Computed values

- MgGeSi2O6 (space group R3): MACE-MPA-0 (machine-learned potential) (remark: doubtful: it relaxed to a cell whose proportions differ from the given one's by over 8%) lowest optical phonon at the zone centre (negative if imaginary) 159.7 cm⁻¹
- V3Sb2O8 (space group P21/c): DFT (r2SCAN) largest spin moment on one atom 2.440 μB
- Ga5PAs4 (space group I-4m2): MACE-MPA-0 (machine-learned potential) shear modulus (Hill average) 36.56 GPa, Young's modulus (Hill average) 93.15 GPa, elastic constant C11 126.3 GPa, elastic constant C12 30.28 GPa, elastic constant C13 52.64 GPa, elastic constant C33 94.96 GPa
- rock-salt lead telluride (space group Fm-3m): hybrid DFT (HSE06) calculated band gap 1.20 eV [observed: band gap 0.3 eV (298 K)]
- MnCd2GeO5 (space group P4/nmm): PBE+U volume 13.8 Å³ per atom
- InScN2 (space group R-3m), (0001) in-plane biaxial strain of +1%, no out-of-plane cell relaxation: DFT-PBE lowest optical phonon at the zone centre (negative if imaginary) 92.90 cm⁻¹, mean electronic relative permittivity 10.15, long-wavelength refractive index (mean over directions) 3.185
- NbHf2TiSi4 (space group Pmmm), sheared by +1.2% between the [010] and [001] axes: DFT-PBE density of states within about 0.2 eV of the Fermi level 0.518 states/eV per atom
- Lu2Y2La2O9 (space group P3m1), uniaxial ε_[0001] = +2.4%, ε⊥ = 0: DFT-PBE energy relative to the unstrained cell 3.985 meV/atom, uniaxial stress, positive in tension 3.611 GPa
- C11b molybdenum digermanide: PET-OMat-S (machine-learned potential) lowest optical phonon at the zone centre (negative if imaginary) 173.7 cm⁻¹
- YScB2O6 (space group R-3), +3% biaxial strain in the (0001) plane: DFT (LDA) calculated band gap 4.37 eV
- CaSrTi2O6 (space group P4mm), -1.5% biaxial strain in the (001) plane: DFT-PBE lattice constant a 3.834 Å, lattice constant c 8.405 Å, density 4.293 g/cm³, mean distance to the nearest neighbour 2.002 Å, shortest distance from Sr to its first shell of neighbours 2.581 Å, longest distance from Sr to its first shell of neighbours 3.204 Å
- ZrWS4 (space group P-6m2), biaxial ε∥ = -1.5%, (0001) plane: GFN1-xTB (tight binding) (remark: doubtful: it relaxed to a cell whose proportions differ from the given one's by over 8%) volume 18.6 Å³ per atom
- In2SrP2 (space group P63/mmc): DFT-PBEsol formation energy -0.61 eV per atom
- zinc-blende GaP (space group F-43m), +1.2% biaxial strain in the (001) plane: DFT-PBE hole mass (harmonic mean over directions) 0.187 m_e, energy relative to the unstrained cell 2.272 meV/atom, mean in-plane stress, positive in tension 1.541 GPa [observed: unstrained GaP (sphalerite, F-43m): hole mass 0.67 m_e]
- Na4TiP2O9 (space group Cmme), +2% uniaxial strain along [001]: DFT-PBEsol longest distance from P to its first shell of neighbours 1.577 Å, mean transverse strain -0.440 %
- NiCoFe4 (space group Amm2), sheared by +0.75% between the [010] and [100] axes: DFT-PBE net magnetic moment 2.17 μB per atom